amorphous indium gallium zinc oxide with an atomic ratio of In:Ga:Zn = 2:1:1, Zn atom (bonded to 4 O; 3.96 Å from the defect) at interstitial H (charge +1; as a hydroxyl; nearest metals In at 2.6 Å, Ga at 2.6 Å, In at 2.6 Å, Ga at 2.6 Å and In at 2.9 Å); DFT (r2SCAN) (remark: not checked against measurements; a learned potential made the glass; includes a lasting rearrangement of the glass; without the cell's charged background, about 0.2 eV higher per unit of positive charge; with the core hole its sign may differ); initial-state contribution to the Zn 1s binding energy shift from the average over Zn atoms in the defect-free film 0.24 eV; initial-state ΔBE(Zn 1s) vs. the same atom without the defect 0.04 eV
stack of Al2O3 on In-terminated InAs(001), interface 1, the upper cation-terminated (001) face of InAs against Al2O3; hybrid DFT (HSE06) (remark: one small model of the interface; this method missed its lab check); valence band offset, E_VBM(InAs) − E_VBM(a-Al2O3) 2.34 eV; conduction band step going from InAs up to amorphous Al2O3 2.85 eV
Al3Sc as a non-crystalline solid, generated by melt quenching; LDA on PBEsol geometries (remark: a learned potential made the glass); N(EF) 0.55 states/(eV atom); energy above the Pm-3m crystal 0.257 eV/atom
single cobalt adatom on cobalt (0001) with tin on a quarter of the top-layer lattice sites; r2SCAN+rVV10 (remark: this method missed its lab check on metal adatoms; the added element's arrangement is assumed); E_ads (vs. isolated atom, negative = bound) -3.658 eV
antiperovskite InTi3C, DFT-r2SCAN optimised crystal structure; r2SCAN + Boltzmann transport with a constant mean free path (remark: not checked against measurements); orbital contribution to the transverse MR ratio (3-axis avg., B·λ = 100 T·nm) 0.23 %; orbital contribution to the transverse MR ratio (3-axis avg., B·λ = 1000 T·nm) 16 %; orbital contribution to the longitudinal magnetoresistance at Bλ = 100 T nm, averaged over x, y and z 0.020 %; orbital contribution to the longitudinal magnetoresistance at Bλ = 1000 T nm, averaged over x, y and z 0.81 %
SiCl4 on amorphous SiO2 with fluorine at 4.1 per nm², associative (non-dissociative) adsorption at 0.69 nm⁻²; r2SCAN+rVV10 (remark: one small patch, and a learned potential made the glass; the surface is metastable, as it has a lower form); E_def,surf 0.01 eV; adsorbate deformation energy 0.00 eV; interaction energy (E_int) of the distorted fragments, adsorbate and surface -0.51 eV; non-local dispersion part of the adsorption energy -0.37 eV; change in zero-point energy upon adsorption 0.02 eV; highest harmonic wavenumber of the adsorbate 620 cm⁻¹
monoclinic hafnium(IV) oxide, molybdenum dopant on a hafnium site (Mo_{Hf}), charge +1, spin 1/2, about C1 symmetry, nucleus: Mo with 7 O at 1.89 to 2.26 Å, part of the defect and with the most spin; r2SCAN on HSE06 geometries; atomic spin population (Voronoi partitioning) 0.815 electrons
hydroxylated monoclinic ZrO2(-111) facet bearing 4.5 bridging OH groups per square nanometer, reaction [C4H9S]* + Ru(tmm)(CO)3 → [C4H9S]Ru(tmm)(CO)2* + CO (Ru(tmm)(CO)3 = tricarbonyl(trimethylenemethane)ruthenium) at a full inhibitor layer of butanethiol (bound by BuSH + OH* → C4H9S* + H2O; 3.0 per nm²), supercell area 1.33 nm², p_gas = 10 Pa; transition-state theory on HSE06-D3(BJ)//r2SCAN+rVV10 (remark: not checked against measurements; an unconfirmed saddle; with estimated vibrations); log10 of the net turnover frequency in s⁻¹ at 150 °C, neglecting competing reactions -13.0; log10 of the net turnover frequency in s⁻¹ at 250 °C, neglecting competing reactions -10.6; log10 of the net turnover frequency in s⁻¹ at 350 °C, neglecting competing reactions -9.0
gas-phase unimolecular decomposition of the Ru(C2H4)(CO)3 cation to the Ru(C2H4)(CO)2 cation and neutral CO; ωB97M-V//ωB97X-D3(BJ) (remark: not checked against measurements; far from the other functionals); ΔE of dissociation at 0 K 1.46 eV
Ru(0001), with a quarter layer of O in hcp hollows (2×2), band of the antisymmetric Ru-O stretch of O bonded to three Ru (8 modes per cell), 1.0 nm² supercell; DFT-PBEsol; average interatomic distance in the bonds that stretch 1.995 Å
disordered RuO2/Ru(0001) with 3.8 OH nm⁻², a stand-in for ruthenium's native oxide, MoF6 adsorbed, 1.57 nm² surface unit cell; transition-state theory on r2SCAN+rVV10 (remark: not checked against measurements; a structure isn't fully relaxed; one patch of a glass that a learned potential made; the reference surface relaxed to a lower form); Arrhenius activation energy for molecular desorption (250 °C) 1.50 eV; lg(A/s⁻¹) for desorption of the undissociated molecule, T = 250 °C 17.3; log10 of the molecular desorption rate constant in s⁻¹ at 150 °C -0.6; log10 of the molecular desorption rate constant in s⁻¹ at 250 °C 2.8; log10 of the molecular desorption rate constant in s⁻¹ at 350 °C 5.1; log10 of the molecular desorption rate constant in s⁻¹ at 450 °C 6.8
In-Ga-O in the amorphous phase (In:Ga at. ratio 2:1), O atom (bonded to 1 In and 2 Ga; to 1 In and 3 Ga without the defect; 3.92 Å from the defect) at an O vacancy holding one H (charge -1; as H on metal; the missing O was bonded to 2 In and 1 Ga; nearest metals In at 1.4 Å, In at 1.9 Å, Ga at 2.2 Å, In at 3.4 Å and In at 3.4 Å); DFT (r2SCAN) (remark: such values missed their lab check; a learned potential made the glass; metals trap two of the electrons, and in HSE06 such forms are almost never as stable as charge +1; the sign means little, as η is near 1); C_Q (e²qQ/h) of ¹⁷O 3.19 MHz; asymmetry ηQ of the quadrupole coupling tensor 0.99
the reaction Mo(CH3C(CH2)(CH3)N)((CH3)3CN)* → Mo((CH3)3CN)* + CH3C(CH2)(CH3)N* on Mo(111); RPBE//rev-vdW-DF2 (remark: this method puts whole depositions too far uphill); energy change of the surface reaction, each species adsorbed on its own 0.78 eV
gas-phase dissociation Me2NNH2 → NMe2 + NH2, parent molecule: 1,1-dimethylhydrazine; B2GP-PLYP-D3(BJ)//ωB97X-D3(BJ) (remark: not checked against measurements); BDE at 0 K 2.49 eV
Ge dangling bond back-bonded to three Ge atoms near the Al2O3/Ge(001) interface, 0.3 Å deep in Ge, interface 1, top Al2O3/Ge(001) interface; hybrid DFT (HSE06) (remark: one site in one model; shallow levels aren't counted; includes a wider rearrangement of the stack); thermodynamically stable charge state across the entire band gap of Ge 1 e
*NHN → *NH + *N over Rh(211); r2SCAN+rVV10//rev-vdW-DF2 (remark: not checked against measurements; the slab's lower magnetic state isn't used); energy change of the surface reaction, each species adsorbed on its own -0.98 eV